First-principles data

crystal & symmetry & system & functional & result \\
\hline
Ga6Ti10C & P-31m & Ta substitutional on Ti (TaTi) (site 1 of 3), 5% Ta doping & DFT-r2SCAN & density of states within about 0.4 eV of the Fermi level 0.809 states/eV per atom \\
Sn2FeBa3O9 & P-3m1 & - & DFT-PBEsol & density of states within about 0.4 eV of the Fermi level 0.163 states/eV per atom; spin polarisation near the Fermi level 13.26 %; largest spin moment on one atom 3.106 μB \\
Mg3Y2Si2 & P-1 & - & DFT-HSE06 & density of states within about 0.4 eV of the Fermi level 0.391 states/eV per atom \\
Cu4Pt5 & P1 & - & DFT-HSE06 & density of states within about 0.4 eV of the Fermi level 0.530 states/eV per atom \\
Mo2SnSe6 & Cm & - & BEEF-vdW & density of states within about 0.4 eV of the Fermi level 0.329 states/eV per atom \\
NiZr5Sb3 & P63/mcm & Sc substitutional on Zr (ScZr) (8-fold site), 1-in-20 replacement & r²SCAN+SOC & density of states within about 0.4 eV of the Fermi level 0.631 states/eV per atom \\
Co6NbTi & Fm-3m & neutral H at an interstitial site (H_i), periodic cell with 32 atoms & DFT-PBEsol & density of states within about 0.4 eV of the Fermi level 1.157 states/eV per atom \\
Ni2Pd9Te & P4/mmm & Pt substitutional on Pd (PtPd) (site 2 of 4), 1-in-18 replacement & DFT (LDA) & density of states within about 0.4 eV of the Fermi level 1.445 states/eV per atom; spin polarisation near the Fermi level -23.47 %; net spin moment of the cell 4.271 μB; largest spin moment on one atom 0.611 μB \\
TiSn2PtS8 & P2/m & - & MS-B86bl & density of states within about 0.4 eV of the Fermi level 0.164 states/eV per atom \\
oP10-FeB4 & - & Cr substitutional on Fe (CrFe), 1-in-8 replacement & optB88-vdW & density of states within about 0.4 eV of the Fermi level 0.335 states/eV per atom \\
Pd2Ti & I4/mmm & Sb substitutional on Pd (SbPd), 1-in-18 replacement & MS0 & density of states within about 0.4 eV of the Fermi level 0.483 states/eV per atom \\
AuPtCa2 & Fm-3m & Y substitutional on Ca (YCa), 1-in-16 replacement & DFT-r2SCAN & density of states within about 0.4 eV of the Fermi level 0.462 states/eV per atom \\
Cu2Mg2Ca & I4/mmm & neutral Ca-on-Cu antisite (CaCu), periodic cell with 25 atoms & HSE12s & density of states within about 0.4 eV of the Fermi level 0.434 states/eV per atom \\
Al5Ag & P-3m1 & Pb substitutional on Al (PbAl) (site 1 of 3), 1-in-20 replacement & DFT (LDA) & density of states within about 0.4 eV of the Fermi level 0.384 states/eV per atom \\
SrPd2ZnGa & I-4m2 & neutral Pd vacancy, 25-atom cell & DFT-r2SCAN & density of states within about 0.4 eV of the Fermi level 0.426 states/eV per atom \\
WNbTe4 & - & sheet & DFT-PBEsol & density of states within about 0.4 eV of the Fermi level 0.690 states/eV per atom \\